Compound & Symmetry & Case & Method & Remark & Result \\
\hline
Cd3Hg2SeTe4 & R3m & neutral Cd vacancy (next to 1 Se and 3 Te), 40-atom cell, from the pure elements & DFT (r2SCAN) & - & formation energy 2.66 eV \\
ZrRb$_2$Br$_5$Cl & I4mm & - & DFT (PBEsol) & - & formation energy -1.82 eV/atom \\
Co$_5$Fe & P-3m1 & (10-10) surface plane, film thickness 10.2 Å & DFT (r2SCAN) & doubtful: the cells may differ in a second way, such as a distortion that only some of them made, so their differences needn't come from the stated change & density of states within about 0.2 eV of the Fermi level 0.835 states/eV per atom; spin polarisation near the Fermi level -69.04 %; largest spin moment on one atom 2.834 μB \\
Cr$_3$WV$_2$ & Cmmm & - & hybrid DFT (HSE06) & doubtful: it includes the strain energy of another functional's geometry & formation energy 0.42 eV/atom \\
CdAl$_5$Co$_6$Si$_3$ & P31m & well-separated dopants & DFT (PBEsol) & doubtful & interaction energy of the pair (negative for attraction) -0.013 eV \\
PtCa$_2$O$_4$ & Pbam & (100) surface plane, film thickness 8.6 Å & MACE-MPA-0+D3(BJ) (machine-learned potential) & - & surface energy 2.03 J/m2 \\
CoRb$_5$TeO$_2$ & P4/mmm & - & DFT (r2SCAN) & - & lattice constant a 5.682 Å; lattice constant c 9.176 Å \\
Al$_3$PAsSb & C222$_1$ & Sn substituting for Al (next to 2 P and 2 Sb), site fraction 1/12 & hybrid DFT (HSE06) & - & calculated widest gap near the Fermi level 1.362 eV; calculated gap between filled and empty levels 0.000 eV \\